At the r²SCAN+rVV10 level, the reaction O-SiH3* + Me2NNH2 → O-SiH2(NHNMe2)* + H2 (co-reactant's ligand exchange; following O-H* + SiH3(NiPr2) → O-SiH3* + HNiPr2; the grafted Si is bonded to one O of the surface) on (101)-oriented alpha-cristobalite SiO2 with a silanol number of 4.9 OH/nm2 (all single silanols) (simulation box cross-sectional area: 1.63 nm2) (remark: this method missed its lab check on barriers) shows a transition-state energy above the adsorbed reactants of 1.42 eV, an E(TS) − E(separated reactants) of 0.46 eV and a reverse activation barrier Ea,r with respect to the adsorbed products of 1.43 eV.